Computed values

| formula | space group | functional | formation energy [eV/atom] |
|---|---|---|---|
| InSn2Te3 | P-3m1 | DFT (PBEsol) | -0.28 |